compound  symmetry  case  functional  result
ordered PbCdS1.5Se0.5  R3m  on the lattice of Pb2Zn2S3Se  GW (G0W0 from r2SCAN)  calculated smallest direct gap 1.476 eV
Na1 O3 Ru1  P2_1/m  -  PBEsol  volume 11.9 Å³/atom
Au3 Co2 Ti3  P-62m  +3.38% shear strain between [11-20] and [0001]  r2SCAN  mean distance to the nearest neighbour 2.556 Å; shortest distance from Ti to its first shell of neighbours 2.483 Å
As2 Ca1 Ce1 Pd2  Pmma  -0.8% uniaxial strain along [001]  PBEsol  lattice constant a 7.646 Å; lattice constant b 4.323 Å; lattice constant c 7.345 Å; density 7.426 g/cm³; mean distance to the nearest neighbour 2.670 Å; shortest distance from Pd to its first shell of neighbours 2.452 Å
Co2 Ir1 Ru1 Si4  Pmmm  at 15 GPa  optB88-vdW  density of states within about 0.2 eV of the Fermi level 0.429 states/eV per atom
ordered Ba0.5Sr0.5HfO3  P4/mmm  -  HSE06@PBE  calculated band gap 5.43 eV
B2 Cr1 Mo1  Amm2  -  LDA  calculated band gap 0.00 eV
In4N3P  Pm  -  MS0  calculated band gap 0.00 eV